Computed values

Task: estimate the r2SCAN+rVV10 result for an oxygen interstitial in ordered Hg<sub>0.5</sub>Cd<sub>0.5</sub>Te (R3m).
Answer: binding energy of a single interstitial O atom 0.30 eV, ΔV<sub>rel</sub>(O_i) 7.6 Å3 and O-induced change in net cell magnetic moment (one atom added) 0.00 μ_B

Task: estimate the DFT (PBEsol) result for an oxygen interstitial in Hf<sub>4</sub>CN (I4<sub>1</sub>md).
Answer: binding energy of a single interstitial O atom 4.72 eV, ΔV<sub>rel</sub>(O_i) -0.4 Å3 and O-induced change in net cell magnetic moment (one atom added) 0.00 μ_B

Q: What does r2SCAN meta-GGA give for interstitial O in Ru2Ge3 (Pbcn)?
A: The binding energy of a single interstitial O atom is -0.40 eV, the ΔV<sub>rel</sub>(O_i) is 10.8 Å3 and the O-induced change in net cell magnetic moment (one atom added) is 0.00 μ_B.

Q: What does r2SCAN meta-GGA give for an oxygen interstitial in Sc<sub>3</sub>SbTe<sub>3</sub> (I4<sub>1</sub>32)?
A: The binding energy of a single interstitial O atom is 2.56 eV, the ΔV<sub>rel</sub>(O_i) is 14.2 Å3 and the O-induced change in net cell magnetic moment (one atom added) is 0.00 μ_B.

Task: estimate the r2SCAN meta-GGA result for interstitial O in Ti8C3N2 (C2/m).
Answer: binding energy of a single interstitial O atom 5.82 eV, ΔV<sub>rel</sub>(O_i) -1.7 Å3 and O-induced change in net cell magnetic moment (one atom added) 0.00 μ_B

Q: What does r2SCAN meta-GGA give for an oxygen interstitial in Fe<sub>7</sub>Ni<sub>3</sub> (C2/m)?
A: The binding energy of a single interstitial O atom is 0.89 eV, the ΔV<sub>rel</sub>(O_i) is 10.8 Å3 and the O-induced change in net cell magnetic moment (one atom added) is 0.22 μ_B.

Q: What does r2SCAN meta-GGA give for an oxygen interstitial in Ti<sub>2</sub>V<sub>3</sub>C<sub>4</sub> (C2/m)?
A: The binding energy of a single interstitial O atom is 4.53 eV, the ΔV<sub>rel</sub>(O_i) is 1.5 Å3 and the O-induced change in net cell magnetic moment (one atom added) is 0.00 μ_B.

Q: What does r2SCAN meta-GGA give for interstitial O in L10 CoPt (P4/mmm)?
A: The binding energy of a single interstitial O atom is -0.12 eV, the ΔV<sub>rel</sub>(O_i) is 10.3 Å3 and the O-induced change in net cell magnetic moment (one atom added) is 1.26 μ_B.

Task: estimate the r2SCAN meta-GGA result for an oxygen interstitial in Ta<sub>2</sub>NbC<sub>2</sub> (C2/c).
Answer: binding energy of a single interstitial O atom 3.17 eV, ΔV<sub>rel</sub>(O_i) 1.8 Å3 and O-induced change in net cell magnetic moment (one atom added) 0.00 μ_B

Q: What does r2SCAN meta-GGA give for an oxygen interstitial in Sc<sub>3</sub>Ru<sub>2</sub>Zn (P4/mmm)?
A: The binding energy of a single interstitial O atom is 4.04 eV, the ΔV<sub>rel</sub>(O_i) is 2.7 Å3 and the O-induced change in net cell magnetic moment (one atom added) is 0.00 μ_B.

Q: What does r2SCAN meta-GGA give for a native oxygen interstitial in LaSnO (P4/nmm)?
A: The binding energy of a single interstitial O atom is 3.24 eV, the ΔV<sub>rel</sub>(O_i) is 4.4 Å3 and the O-induced change in net cell magnetic moment (one atom added) is 0.00 μ_B.

Q: What does r2SCAN meta-GGA give for a native oxygen interstitial in Ba<sub>2</sub>B<sub>10</sub>O<sub>17</sub> (P-1)?
A: The binding energy of a single interstitial O atom is -1.22 eV, the ΔV<sub>rel</sub>(O_i) is 0.2 Å3 and the O-induced change in net cell magnetic moment (one atom added) is 0.00 μ_B.

Q: What does r2SCAN meta-GGA give for a native oxygen interstitial in ZnCo<sub>2</sub>O<sub>4</sub> (Fd-3m)?
A: The binding energy of a single interstitial O atom is -2.13 eV, the ΔV<sub>rel</sub>(O_i) is 8.3 Å3, the O-induced change in net cell magnetic moment (one atom added) is 0.00 μ_B and the magnitude of the volume change on inserting one O atom is 8.29 Å3.

Q: What does r2SCAN meta-GGA give for an oxygen interstitial in BeTe (F-43m)?
A: The binding energy of a single interstitial O atom is 1.19 eV, the ΔV<sub>rel</sub>(O_i) is 15.7 Å3 and the O-induced change in net cell magnetic moment (one atom added) is 0.00 μ_B.

Task: estimate the r2SCAN meta-GGA result for a native oxygen interstitial in NbSiO<sub>4</sub> (I4<sub>1</sub>/amd) (remark: may include the filling of a band, with the framework broken).
Answer: binding energy of a single interstitial O atom 1.29 eV

Q: What does r2SCAN meta-GGA give for interstitial O in Ni3N (P6322)?
A: The binding energy of a single interstitial O atom is -0.16 eV, the ΔV<sub>rel</sub>(O_i) is 9.8 Å3 and the O-induced change in net cell magnetic moment (one atom added) is 3.32 μ_B.

Q: What does r2SCAN+rVV10 give for an oxygen interstitial in ordered Hg<sub>0.75</sub>Cd<sub>0.25</sub>Te (P-43m) (remark: for that concentration alone)?
A: The binding energy of a single interstitial O atom is 0.36 eV.

Task: estimate the r2SCAN+rVV10 result for an oxygen interstitial in Sc<sub>3</sub>In<sub>2</sub>Te<sub>6</sub> (C2/m).
Answer: binding energy of a single interstitial O atom 2.53 eV, ΔV<sub>rel</sub>(O_i) 6.3 Å3 and O-induced change in net cell magnetic moment (one atom added) 0.00 μ_B

Task: estimate the r2SCAN meta-GGA result for interstitial O in MgMnO3 (R-3).
Answer: binding energy of a single interstitial O atom -2.37 eV, ΔV<sub>rel</sub>(O_i) 10.3 Å3, O-induced change in net cell magnetic moment (one atom added) 0.00 μ_B and magnitude of the volume change on inserting one O atom 10.3 Å3

Task: estimate the r2SCAN meta-GGA result for an oxygen interstitial in Sc<sub>5</sub>HfN<sub>4</sub> (C2/m).
Answer: binding energy of a single interstitial O atom 6.98 eV, ΔV<sub>rel</sub>(O_i) -3.2 Å3 and O-induced change in net cell magnetic moment (one atom added) 0.00 μ_B

Q: What does r2SCAN meta-GGA give for interstitial O in RbPrB12 (Fm-3m) (remark: 4f moments left out)?
A: The binding energy of a single interstitial O atom is 2.15 eV, the ΔV<sub>rel</sub>(O_i) is 14.8 Å3 and the O-induced change in net cell magnetic moment (one atom added) is 0.00 μ_B.

Task: estimate the r2SCAN meta-GGA result for interstitial O in Zr7N8 (P-1).
Answer: binding energy of a single interstitial O atom 0.88 eV, ΔV<sub>rel</sub>(O_i) 10.0 Å3 and O-induced change in net cell magnetic moment (one atom added) 0.00 μ_B

Task: estimate the r2SCAN meta-GGA result for an oxygen interstitial in D03 Ta<sub>3</sub>W (Fm-3m).
Answer: binding energy of a single interstitial O atom 3.46 eV, ΔV<sub>rel</sub>(O_i) 7.1 Å3 and O-induced change in net cell magnetic moment (one atom added) 0.00 μ_B

Q: What does r2SCAN+rVV10 give for an oxygen interstitial in Ca<sub>3</sub>Pd<sub>4</sub>Bi<sub>8</sub> (Pbam)?
A: The binding energy of a single interstitial O atom is 2.24 eV, the ΔV<sub>rel</sub>(O_i) is 10.1 Å3 and the O-induced change in net cell magnetic moment (one atom added) is 0.00 μ_B.

Task: estimate the r2SCAN meta-GGA result for interstitial O in Ti2SiC (P63/mmc) (remark: sensitive to the k-mesh).
Answer: binding energy of a single interstitial O atom 2.88 eV

Q: What does r2SCAN meta-GGA give for interstitial O in Ta6S (P-1)?
A: The binding energy of a single interstitial O atom is 3.86 eV, the ΔV<sub>rel</sub>(O_i) is 3.4 Å3 and the O-induced change in net cell magnetic moment (one atom added) is 0.00 μ_B.

Q: What does r2SCAN meta-GGA give for an oxygen interstitial in HfZr<sub>2</sub>C<sub>2</sub> (C2/c)?
A: The binding energy of a single interstitial O atom is 6.19 eV, the ΔV<sub>rel</sub>(O_i) is -2.8 Å3 and the O-induced change in net cell magnetic moment (one atom added) is 0.00 μ_B.

Task: estimate the r2SCAN meta-GGA result for an oxygen interstitial in LaPd<sub>2</sub>Pt<sub>3</sub> (P6/mmm).
Answer: binding energy of a single interstitial O atom 1.32 eV, ΔV<sub>rel</sub>(O_i) 5.3 Å3 and O-induced change in net cell magnetic moment (one atom added) 0.00 μ_B

Task: estimate the r2SCAN meta-GGA result for an oxygen interstitial in AlGe (P-1).
Answer: binding energy of a single interstitial O atom 3.59 eV, ΔV<sub>rel</sub>(O_i) 13.2 Å3 and O-induced change in net cell magnetic moment (one atom added) 0.00 μ_B

Task: estimate the r2SCAN meta-GGA result for an oxygen interstitial in Ni<sub>2</sub>B (I4/mcm).
Answer: binding energy of a single interstitial O atom -1.37 eV, ΔV<sub>rel</sub>(O_i) 12.2 Å3 and O-induced change in net cell magnetic moment (one atom added) 0.00 μ_B

Task: estimate the r2SCAN meta-GGA result for interstitial O in Fe6GaB2 (Immm).
Answer: binding energy of a single interstitial O atom 0.80 eV, ΔV<sub>rel</sub>(O_i) 9.8 Å3 and O-induced change in net cell magnetic moment (one atom added) 0.85 μ_B

Q: What does DFT-LDA give for an oxygen interstitial in YHfN<sub>2</sub> (R-3m)?
A: The binding energy of a single interstitial O atom is 1.60 eV, the ΔV<sub>rel</sub>(O_i) is 11.2 Å3 and the O-induced change in net cell magnetic moment (one atom added) is 0.00 μ_B.